Simulation summary

Q: What does LDA give for the gold aluminum iodide AuAlI₄ (R3̄m, No. 166)?
A: The ΔE_f is -0.61 eV atom⁻¹.

Q: What does PBEsol give for Ga3AlO6 (R32) (R32 order with 50% unlike pairs)?
A: The ΔE_f is -2.22 eV atom⁻¹.

Task: estimate the PBEsol result for the lead zinc hydride Pb₂ZnH₆ (I4/mmm, No. 139).
Answer: ΔE_f 0.34 eV atom⁻¹

Task: estimate the PET-OMAD-S (machine-learned potential) result for ordered W₀.₈Mo₀.₂N (P6̄m2, No. 187).
Answer: ΔE_f -0.35 eV atom⁻¹

Task: estimate the PET-MAD-S 1.6 (machine-learned potential) result for PdTeSe (P3m1) (remark: doubtful: it includes the strain energy of another functional's geometry).
Answer: ΔE_f -0.32 eV atom⁻¹

Q: What does SevenNet-l3i5 (machine-learned potential) give for Cu2InAlSe4 (I-4)?
A: The ΔE_f is -0.54 eV atom⁻¹.

As measured, GeO2 (P3221) has a formation enthalpy of -537.6 kJ/mol (hexagonal).
Q: What does AM05 give for α-quartz germanium(IV) oxide (P3₂21, No. 154) (remark: doubtful: it includes the strain energy of another functional's geometry)?
A: The ΔE_f is -1.60 eV atom⁻¹.

Q: What does PBE+U give for the thallium iron oxide Tl₁₄Fe₂O₉ (P3, No. 143)?
A: The ΔE_f is -0.83 eV atom⁻¹.